{"formula": "tetragonal SrZrPd2 intermetallic", "sg": "#123", "xc": "SevenNet-l3i5 (machine-learned potential)", "stiffness matrix element C44 [GPa]": 9.99, "polycrystalline Poisson's ratio ν (Hill average)": 0.391, "longitudinal acoustic velocity (polycrystalline average) [km/s]": 3.585, "transverse elastic wave velocity in the polycrystal [km/s]": 1.517, "θD from the mean sound velocity [K]": 181.2}
{"formula": "CSi3", "sg": "P-3m1", "xc": "PET-OMAD-S (machine-learned potential)", "stiffness matrix element C44 [GPa]": 63.72, "polycrystalline Poisson's ratio ν (Hill average)": 0.306, "empirically estimated Vickers hardness [GPa]": 7.695, "longitudinal acoustic velocity (polycrystalline average) [km/s]": 8.148, "transverse elastic wave velocity in the polycrystal [km/s]": 4.304, "θD from the mean sound velocity [K]": 587.1}
{"formula": "MgZn4O5", "sg": "I-4m2", "xc": "MACE-MPA-0 (machine-learned potential)", "stiffness matrix element C44 [GPa]": 66.65, "polycrystalline Poisson's ratio ν (Hill average)": 0.348, "longitudinal acoustic velocity (polycrystalline average) [km/s]": 6.129, "transverse elastic wave velocity in the polycrystal [km/s]": 2.962, "θD from the mean sound velocity [K]": 428.4}
{"formula": "tetragonal zinc iron antimonide ZnFeSb", "sg": "#129", "xc": "PET-OMat-S (machine-learned potential)", "stiffness matrix element C44 [GPa]": 46.46, "polycrystalline Poisson's ratio ν (Hill average)": 0.264, "longitudinal acoustic velocity (polycrystalline average) [km/s]": 4.660, "transverse elastic wave velocity in the polycrystal [km/s]": 2.637, "θD from the mean sound velocity [K]": 341.8}